Simulation summary

crystal  space group  case  method  Sr displacement from the ideal lattice site [Å]
diamond-cubic germanium  Fd-3m  strontium substitutional (Sr(Ge)), q = -2, off-site relaxation to a geometry resembling Sr_i + neighboring vacancy  r²SCAN  1.09